Simulation summary

[harmonic transition-state theory on r2SCAN+rVV10//rev-vdW-DF2] the reaction RuCl2(CO)3* → RuCl2(CO)2* + CO* on Ru/Si-terminated CsCl-type RuSi(110) precovered with 14.4 Si per nm², 0.97 nm² cell (remark: the same calculation in rev-vdW-DF2 missed its lab check on clean surfaces' barriers; the barrier may be too high, as the path starts above the reactants' lowest state; only an estimate, as no saddle converged; may be too fast, as any rise to the separated fragments isn't counted): log10 of the reaction probability per collision from the gas (300 °C) = 0.0
[HSE06 on r2SCAN geometries] a-Ga-Zn-O (cation ratio Ga:Zn = 2:1), Ga atom (neighbours O at 1.90, 1.91 and 1.97 Å; nearest metal Zn at 2.87 Å; 4.04 Å from the defect) with the most spin in its sphere at an O vacancy holding one H (charge 0; as H on metal; the missing O was bonded to 2 Ga and 1 Zn; nearest metals Ga at 1.8 Å, Ga at 1.8 Å, Zn at 2.2 Å, Ga at 3.0 Å and Zn at 3.1 Å) (remark: not checked against measurements; a learned potential made the glass; this method's Ga and In couplings were 30 to 70% too small in two measured radicals; the isotropic part lacks core polarization; this form is never the stable one in HSE06): isotropic ⁶⁹Ga hyperfine coupling = 4204 MHz, principal ⁶⁹Ga hyperfine value (smallest in size) = 4126 MHz, principal ⁶⁹Ga hyperfine value (middle in size) = 4126 MHz, principal ⁶⁹Ga hyperfine value (largest in size) = 4361 MHz
[PBEsol on HSE06 geometries] 2H-aluminum nitride, Zr substituting for Al complexed with Si substituting for Al, charge 0, spin 1, about C1 symmetry, nucleus: Al with 4 N at 1.87 to 1.92 Å, 2.88 Å from the atom with the most spin: quadrupole coupling eQVzz/h of ²⁷Al = -2.25 MHz, net spin on the atom (in its Voronoi cell) = 0.057 electrons
[CCSD(T)//ωB97X-D3(BJ)] the gas-phase dissociative ionization e⁻ + HfCl3(SMe) → HfCl3 + SMe⁺ (rearranged) + 2 e⁻ (remark: not checked against measurements): thermochemical threshold energy at 0 K = 11.75 eV
[r2SCAN+rVV10] a-Al₂O₃ (7.2 OH/nm²), N atom (bonded to 2 C and Ta, and to Al of the surface) of intact adsorbed Ta(NMe2)5, surface coverage 0.45 nm⁻² (remark: one small patch, and a learned potential made the glass; the surface is metastable, as it has a lower form; partly dissociated, with a bond stretched by over 18%; at best metastable, as a reacted form is lower; a bond of the surface opens): shortest bond length N-C = 1.47 Å, longest bond length N-C = 1.48 Å, bond length N-Ta = 2.37 Å, bond length N-Al (to the surface) = 1.99 Å, height above the adsorbate-free surface's top heavy atom = 0.9 Å
[rev-vdW-DF2] Ir(111) with no preadsorbed species, band of the C-H stretch of CH bonded to two C and Ir (the higher in wavenumber of 2 such; 4 modes per cell) at the reacting site after the step RuCp2 → Ru(C5H5)* + C5H5*, 1.0 nm² surface cell (remark: not checked against measurements; the product may have lower forms): infrared intensity (per cell, field normal to the surface) = 1.5 km/mol
[HSE06] zinc-blende GaP (space group F-43m), Li on Ga's site, net spin 1 μB at charge -1 and 0 μB at charge -2: mass-weighted displacement ΔQ between the charge states (-1/-2) = 1.88 amu^½ Å, largest displacement of an atom between the charge states (-1/-2) = 0.15 Å
[HSE06] an As vacancy near the interface of HfO2 on In-terminated InAs(001), 8.1 Å into the InAs from interface 1, the upper cation-terminated (001) face of InAs against HfO2, at a site bonded to 4 In (remark: one site in one model; one charge is only metastable; this method missed its lab check; includes rebonding): mass-weighted displacement ΔQ between the charge states (+1/-1) = 22.8 amu^½ Å
[DD-PBE0 on HSE06 geometries] monoclinic HfO2 (space group P21/c), S on O's site next to W on Hf's site, charge +1, spin 1/2, on the O site with 4 Hf at a mean 2.20 Å, about C1 symmetry, nucleus: Hf with 7 O at 2.03 to 2.25 Å, 3.27 Å from the atom with the most spin, mean of 2 alike: net spin on the atom (in its Voronoi cell) = 0.006 electrons
[r2SCAN molecular dynamics] unhydroxylated α-quartz SiO₂(0001) terminated by siloxane bridges, one impact of a neutral 50 eV Ar atom, incidence ⊥ surface, top-layer O 1.66 Å off the incident axis, another O 1.59 Å off it at depth 0.2 Å, slab T = 0 K, depth from the top host atom (+ below, − above) (remark: the total energy wasn't well conserved; one trajectory, not a mean): gain in potential energy (at 549.8 fs) = 7.60 eV
[LAK on r2SCAN geometries] amorphous Ga-Zn oxide (Ga:Zn = 1:1), O atom (bonded to 1 Ga and 3 Zn; 3.60 Å from the defect) at interstitial H (charge -1; as a hydroxyl; nearest metals Zn at 2.2 Å, Ga at 2.5 Å, Zn at 2.5 Å, Zn at 2.7 Å and Ga at 3.0 Å) (remark: such values missed their lab check; a learned potential made the glass; metals trap two of the electrons): quadrupole coupling C_Q of ¹⁷O = 4.02 MHz
[r2SCAN] a-In-Ga-O (cation ratio In:Ga = 1:1), O atom (bonded to 2 In and 1 Ga; 3.59 Å from the defect) at interstitial H (charge +1; as a hydroxyl; nearest metals Ga at 2.4 Å, Ga at 2.5 Å, Ga at 2.5 Å, Ga at 2.6 Å and In at 3.2 Å) (remark: such values missed their lab check; a learned potential made the glass): quadrupole coupling C_Q of ¹⁷O = 3.51 MHz, field-gradient asymmetry η = 0.24
[r2SCAN+rVV10 + transition-state theory with a kT/h prefactor] a Si dangling bond (backed by two C and one O) near the interface of SiO2 on 3C-SiC(001), 0.8 Å into the 3C-SiC from interface 1, total charge 0, reaction: Si• + H2O → Si-OH + H (remark: one path at one site in one model; the bonds that change differ from those named; a higher saddle may be missing; more than one step, with one saddle converged; not checked against measurements): log10 of the zero-point-corrected forward rate per second (at 125 °C) = -13.5, log10 of the zero-point-corrected forward rate per second (at 400 °C) = -2.5
[r2SCAN+rVV10] one Au adatom on strained Ta(110) (ε_xx = ε_yy = +3%) (remark: not checked against measurements; the program warned about an electronic state): hopping diffusion barrier in the easiest direction = 0.411 eV
[RPBE on rescaled r2SCAN geometries] aluminum (space group Fm-3m, No. 225), substitutional-interstitial W-N pair (W on the Al site), supercell size: 108 sites (remark: not checked against measurements; the interaction reaches far, so further shells and periodic images may matter; may not be converged with the k-mesh; only an order of magnitude, with no vibrational entropy): log10 of the equilibrium pairing constant (the pairs' concentration over the product of the lone atoms', all per host atom, in dilute solution at 100 °C) = 2.4, log10 of the equilibrium pairing constant (the pairs' concentration over the product of the lone atoms', all per host atom, in dilute solution at 400 °C) = 1.8
[rev-vdW-DF2] bilayer of GaSe-type Ga2SSe (Se-Ga-Ga-S from the bottom) on HfS2 midway between AbC AccA and AbC BaaB stacking, anion positions in capital letters, lowest plane first, strained to remove the lattice mismatch (remark: not checked against measurements; sensitive to the choice of valence shells): energy relative to AbC AccA stacking = 19.05 meV per unit cell, interlayer spacing between the facing atomic planes = 3.222 Å